## YSb3Te6 (10-2) surface (P21/m)
r2SCAN+rVV10 results
specific surface energy: 0.28 J/m^2

## chalcopyrite AgGaSe2
r2SCAN+rVV10 results
shear modulus: 15 GPa
elastic modulus: 41 GPa

## LiNdSe2 (0001) surface (R-3m)
r2SCAN+rVV10 results
remark: 4f levels left out
valence band maximum below the vacuum level: 4.95 eV

## Zr2PO2 (P-3m1)
DFT-r2SCAN results
theoretical density: 5.72 g/cm3
signed distance to the hull of all other phases (positive above): 229 meV/atom
E_coh per atom: 6.73 eV/atom
DOS at the Fermi level: 0.29 per eV per atom

## W16Mo15Ru (Immm)
DFT (LDA) results
incompressibility: 316 GPa

## MgHfO3 (R3c)
PBE0 results
volume: 11.4 A^3/atom

## Mo2Pd (C2/m)
DFT-r2SCAN results
theoretical density: 10.72 g/cm3
signed distance to the hull of all other phases (positive above): 34 meV/atom
E_coh per atom: 5.13 eV/atom
DOS at the Fermi level: 0.66 per eV per atom

## Bi4Mo2O11(O2) (P1)
r2SCAN+rVV10 results
total magnetic moment per atom: 0.00 μB per atom